{"formula": "monoclinic C6H16BrN", "sg": "P21", "xc": "r²SCAN+rVV10", "valence-band separation E_v1 − E_v2 [eV]": 0.00}
{"formula": "Mg2Cd2Te3Se", "sg": "C2", "xc": "r²SCAN+rVV10", "valence-band separation E_v1 − E_v2 [eV]": 0.01}
{"formula": "triclinic C15H17N5S2", "sg": "P-1", "xc": "r²SCAN+rVV10", "valence-band separation E_v1 − E_v2 [eV]": 0.00}
{"formula": "triclinic C14H10F6N2", "sg": "P-1", "xc": "r²SCAN+rVV10", "valence-band separation E_v1 − E_v2 [eV]": 0.00}
{"formula": "monoclinic CsKAuSb", "sg": "P21/m", "xc": "r²SCAN+rVV10", "valence-band separation E_v1 − E_v2 [eV]": 0.80}
{"formula": "orthorhombic RbClO2", "sg": "Cmcm", "xc": "DFT (r2SCAN)", "valence-band separation E_v1 − E_v2 [eV]": 0.17}
{"formula": "monoclinic ordered Cs0.5Rb0.5CuSe", "sg": "P21/m", "xc": "r²SCAN+rVV10", "valence-band separation E_v1 − E_v2 [eV]": 0.01}
{"formula": "monoclinic KBiP4O12", "sg": "P21/c", "xc": "DFT (r2SCAN)", "valence-band separation E_v1 − E_v2 [eV]": 0.00}